r²SCAN run on orthorhombic Cd₃TeS₂ (Cmc2₁), (310) face finished: surface energy = 0.34 J/m2
r2SCAN+rVV10 run on chalcopyrite CaGeN₂, (102) face finished: surface energy = 1.80 J/m2
r²SCAN run on tetragonal Cd₁₁Ba (I4₁/amd), (110) face finished: surface energy = 0.71 J/m2
r²SCAN run on triclinic Ba₈Sr₇TcO₃₂ (P1), (001) face (remark: perhaps lowered by a distortion) finished: surface energy = 0.60 J/m2
r²SCAN run on orthorhombic WMg₂O₅ (Cmcm), (110) face finished: surface energy = 0.73 J/m2
RPBE run on monoclinic CuNi₂B (C2/m), (001) face, no spin finished: surface energy = 1.43 J/m2
r2SCAN+rVV10 run on monoclinic TlKS (P2₁/m), (001) face finished: surface energy = 0.34 J/m2
r²SCAN run on monoclinic Pt₇Rh₁₆Y (Cm), (201̄) face finished: surface energy = 2.18 J/m2
r²SCAN run on Mg4PdAl3Cr4S16 (P2/m), (010) surface finished: surface energy = 0.89 J/m2
r2SCAN+rVV10 run on orthorhombic WYB₄ (Pbam), (110) face finished: surface energy = 2.97 J/m2
r2SCAN+rVV10 run on cubic BiAgK₂Cl₆ (Fm3̄m), (210) face (remark: perhaps lowered by a distortion) finished: surface energy = 0.20 J/m2
vdW-DF-cx run on trigonal BiTe (P3̄m1), (0001) face finished: surface energy = 0.20 J/m2
r²SCAN run on tetragonal La₂CaS₄ (I4̄2d), (100) face finished: surface energy = 0.68 J/m2
r²SCAN run on hexagonal Ta₅N₆ (P6₃/mcm), (112̄1) face finished: surface energy = 2.34 J/m2
r²SCAN run on tetragonal Sn₅Ni₅Nb₄ (I4̄), (110) face, no spin finished: surface energy = 1.77 J/m2
r²SCAN run on NiAs-type BiPt (P6₃/mmc), (213̄0) face finished: surface energy = 0.71 J/m2